First-principles data

crystal  space group  system  method  BE relative to E$_F$ [eV]  core-level binding energy shift [eV]  initial-state term of the binding energy shift ΔE$_B$ [eV]  core-hole screening contribution to the binding energy shift [eV]
Y3Al  Pm-3m  Al 2p core level, reference: aluminium, in space group 225  r2SCAN meta-GGA  71.83  -0.87  -0.87  0.00